First-principles data

At the r2SCAN level, Ti2TaAl9 (Fmmm, no. 69) shows a V/N of 15.6 Å³/atom.
At the PBEsol level, MgIn2GeN4 (I-42m, no. 121) ((100)-plane biaxial strain: -1%) shows a V/N of 13.4 Å³/atom.
According to rVV10, LaFClI (R3m, no. 160) ((0001)-plane biaxial strain: -0.75%) has a V/N of 27.5 Å³/atom.
At the PET-OMat-S (machine-learned potential) level, InAl2N3 (P-3m1, no. 164) (uniaxial strain ∥ [1-100]: +3%) shows a V/N of 10.1 Å³/atom.